PBE predicts that Nb₃Te₄ [P6₃/m] (under biaxial strain of +0.5% in the (0001) plane) has a density of states within about 0.4 eV of the Fermi level of 0.432 states/eV per atom, an energy relative to the unstrained cell of 0.151 meV/atom and a mean in-plane stress, positive in tension of 0.415 GPa.
vdW-DF-C09 gives Ru11Mo [Pmm2] a density of states within about 0.4 eV of the Fermi level of 0.862 states/eV per atom.
PBEsol gives LiPdGaF₆ [P-31c] a density of states within about 0.4 eV of the Fermi level of 0.556 states/eV per atom.
vdW-DF-cx predicts that Ru2IrNiSi8 [R3m] (at 10 GPa) has a density of states within about 0.4 eV of the Fermi level of 0.357 states/eV per atom.
r2SCAN predicts that ZrNbN₂ [P-3m1] has a density of states within about 0.4 eV of the Fermi level of 0.402 states/eV per atom.
PBE gives ZrSc5N6 [C2/m] (on the lattice of ZrTi5N6) (remark: doubtful) a density of states within about 0.4 eV of the Fermi level of 0.110 states/eV per atom.
SCAN predicts that LiV₂O₄ [Fd-3m] (-3% [001] uniaxial strain) has a density of states within about 0.4 eV of the Fermi level of 0.290 states/eV per atom, a spin polarisation near the Fermi level of 91.34 % and a largest spin moment on one atom of 1.405 μB.
PBEsol predicts that TaNb₂W₃ [Pm] has a density of states within about 0.4 eV of the Fermi level of 0.677 states/eV per atom.
rev-vdW-DF2 predicts that CrTaTe₄ [P2/m] (ferromagnetically ordered) has a density of states within about 0.4 eV of the Fermi level of 0.470 states/eV per atom, a spin polarisation near the Fermi level of 4.26 % and a largest spin moment on one atom of 2.668 μB.
RPBE gives HfTaSi2 [Pmm2] (at 2.5 GPa) a density of states within about 0.4 eV of the Fermi level of 0.459 states/eV per atom.
PBEsol gives Zr₄C₃Si [P6₃/mmc] (remark: doubtful) a density of states within about 0.4 eV of the Fermi level of 0.214 states/eV per atom.
r2SCAN predicts that HgSTe₄ [Pmmn] (external pressure of 6 GPa) (remark: doubtful) has a density of states within about 0.4 eV of the Fermi level of 0.404 states/eV per atom.